[r²SCAN+rVV10] α-cristobalite SiO2(101) with 4.9 single silanols per nm², etch step (*CH2)(*O)2SiF + HF(g) + H2O(g) → (*CH2)(*O)SiF2 + *OH + H2O(g) (HF breaking the Si-O back bond, with H2O as the proton's relay; CH2 in place of one of the site's O neighbours), 1.63 nm² cell (remark: not checked against measurements): co-adsorption energy of the two reactant molecules (negative if bound) = -1.31 eV, energy of reaction for infinitely separated reactants and products = 0.13 eV, ΔE_rxn (separated reactants → separated products, best site found) = -0.43 eV, reaction energy from separated reactants to adsorbed products = -0.43 eV
[DFT (r2SCAN)] a-InGaZnO4 (cooling rate 3 K/ps), O atom (bonded to 1 In, 1 Ga and 1 Zn; 1.47 Å from the defect) at interstitial H (charge -1; as a hydroxyl; nearest metals In at 2.3 Å, Ga at 2.5 Å, In at 2.5 Å, Ga at 2.8 Å and Zn at 3.0 Å) (remark: not checked against measurements; a learned potential made the glass; metals trap two of the electrons, and in HSE06 such forms are almost never as stable as charge +1; without the cell's charged background, about 0.2 eV higher per unit of positive charge; with the core hole its sign may differ): initial-state ΔBE(O 1s) vs. the O mean in the defect-free film = 0.31 eV, defect-induced initial-state shift in the O 1s binding energy of the same atom = 0.27 eV
[rev-vdW-DF2] the reaction CH3C(CH)CHC(CH2)CH2* → CH3C(C)CHC(CH2)CH2* + H* on Ru(10-15) (remark: not checked against measurements): surface reaction energy ΔE, each adsorbate in its own cell = -0.64 eV